Simulation summary

CHf₆N₂ in P3̄1m, trigonal by r2SCAN -> mean ε2 of the transitions between bands from 800 to 2500 nm 18.8, mean absorption of a small sphere in water from 700 to 1350 nm 9.7 μm² per μm³, mean absorption of a small sphere in water from 400 to 700 nm 16.0 μm² per μm³
BiSc₄Te₃ in R3̄m, rhombohedral by r2SCAN -> mean ε2 of the transitions between bands from 800 to 2500 nm 7.1, mean absorption of a small sphere in water from 700 to 1350 nm 15.0 μm² per μm³, mean absorption of a small sphere in water from 400 to 700 nm 16.1 μm² per μm³
TmCoGe2 in Cmcm by r2SCAN -> mean ε2 of the transitions between bands from 800 to 2500 nm 22.5, mean absorption of a small sphere in water from 700 to 1350 nm 8.1 μm² per μm³, mean absorption of a small sphere in water from 400 to 700 nm 15.2 μm² per μm³
Ge₄Pd₄Tm₃ in Immm, orthorhombic by r2SCAN -> mean ε2 of the transitions between bands from 800 to 2500 nm 21.3, mean absorption of a small sphere in water from 700 to 1350 nm 6.0 μm² per μm³, mean absorption of a small sphere in water from 400 to 700 nm 12.8 μm² per μm³
Au₄Pd₂Pr in I4/mmm, tetragonal by r2SCAN -> mean ε2 of the transitions between bands from 800 to 2500 nm 41.1, mean absorption of a small sphere in water from 700 to 1350 nm 4.3 μm² per μm³, mean absorption of a small sphere in water from 400 to 700 nm 20.0 μm² per μm³
Tm4B3C4 in P-1 by r2SCAN -> mean ε2 of the transitions between bands from 800 to 2500 nm 8.0, mean absorption of a small sphere in water from 700 to 1350 nm 12.5 μm² per μm³, mean absorption of a small sphere in water from 400 to 700 nm 14.4 μm² per μm³
FeGeTa in Pnma, orthorhombic by r2SCAN -> mean ε2 of the transitions between bands from 800 to 2500 nm 40.3, mean absorption of a small sphere in water from 700 to 1350 nm 4.9 μm² per μm³, mean absorption of a small sphere in water from 400 to 700 nm 13.4 μm² per μm³
YPtGe in Pnma by r2SCAN -> mean ε2 of the transitions between bands from 800 to 2500 nm 20.1, mean absorption of a small sphere in water from 700 to 1350 nm 7.9 μm² per μm³, mean absorption of a small sphere in water from 400 to 700 nm 15.9 μm² per μm³